- hydroxylated m-HfO2(-111) with 2.3 terminal and 2.3 bridging OH groups per nm², band of the Hf-O stretch of OH bonded to Hf (mixed with the torsion of OH bonded to Hf; one mode per cell) at the reacting site before the step O-H* + GaEt3 → O-GaEt2* + C2H6, A_cell = 1.3 nm²: rev-vdW-DF2 mean length of the stretching bonds 2.050 Å
- α-cristobalite SiO2(101) surface with 4.9 single silanol groups/nm², reaction O-SiH(OH)2* + H2O → O-Si(OH)3* + H2 (co-reactant's ligand exchange; following O-H* + SiH(NMe2)3 → O-SiH(NMe2)2* + HNMe2 and then O-SiH(NMe2)2* + H2O → O-SiH(NMe2)(OH)* + HNMe2 and then O-SiH(NMe2)(OH)* + H2O → O-SiH(OH)2* + HNMe2; the grafted Si is bonded to one O of the surface), lateral cell size 1.63 nm²: rev-vdW-DF2//r2SCAN+rVV10 (remark: not checked against measurements) adsorption energy before reaction (negative if bound) -0.71 eV, reaction energy (from the separated reactants to the separated products) -0.83 eV, reaction energy (from the separated reactants to the separated products, at the best site found) -0.97 eV, reaction energy (from the separated reactants to the adsorbed products, before desorption) -0.93 eV, desorption energy of the gaseous product 0.10 eV